First-principles data

perovskite CaTiO3 with 4 Hf for Ti in 8 formula units, one quasi-random cell, stress-free by GGA-PBEsol (remark: not checked against measurements) -> formation energy relative to 0.5 perovskite CaTiO3 + 0.5 perovskite CaHfO3 74.1 meV per formula unit